Computed values

When the aqueous cleavage of the Hf-O bond of Hf(OH)3-OHf(OH)3 (a cluster model of HfO2) by oxalic acid (3 further explicit waters, etchant at 1 mol/L, a path on which the metal first binds the new group) is calculated with ωB97M-V/C-PCM//B3LYP-D4 (remark: this method missed its lab check; rough, as its top isn't a saddle; the metal has fewer neighbors than in many solids, so may react far more easily than its film; the metal may hold too few waters; ωB97M-V's barriers on metals are below measured ones; forms with a further bridge, which can be much lower, were left out), the maximum Gibbs energy rise from the reactants or any minimum to a later transition state at 25 °C is 81.1 kJ mol⁻¹ and the lg(k/s⁻¹) per bond from Eyring theory at 25 °C and c(etchant) = 1 mol/L is -1.4.